DFT results

With PET-MAD-S 1.6 (machine-learned potential), we obtain for a neutral Ir-on-Sc antisite (next to 4 Al, 4 Ir and 6 Sc) in Sc4IrAl3 in Pmmm (32-atom cell, from the pure elements) an energy of formation of 1.0 eV.

With DFT-PBEsol, we obtain for orthorhombic Au1 Cu5 Pt6(001) surface in Immm (11.6 Å film) a surface energy of 2.2 J/m^2.